Simulation summary

Task: estimate the DFT (PBEsol) result for AlPt4Sc2Ge in Amm2, No. 38.
Answer: lowest optical phonon at the zone centre (negative if imaginary) 70.99 cm⁻¹

Task: estimate the DFT-LDA result for a (110) slab of Sc4Te4Se in C2/m, No. 12 (7.5 Å thin film).
Answer: work function 4.1 eV